Simulation summary

amorphous InGaZnO4 of low density (5.24 g/cm³), In atom (neighbours O at 2.09, 2.14, 2.15, 2.19, 2.25 and 2.36 Å; nearest metal Ga at 2.97 Å; 5.24 Å from the defect) at an O vacancy holding one H (charge 0; as H on metal; the missing O was bonded to 1 In and 2 Zn; nearest metals Zn at 1.6 Å, Zn at 2.0 Å, In at 2.1 Å, Zn at 3.8 Å and In at 4.0 Å); HSE06 on r2SCAN geometries (remark: a learned potential made the glass; it may ionize in a larger cell; this form is never the stable one in HSE06); s contribution to the local spin moment in the PAW sphere: 0.009 electrons; p-orbital spin population in the atom's PAW sphere: 0.003 electrons; d-orbital spin population in the atom's PAW sphere: 0.001 electrons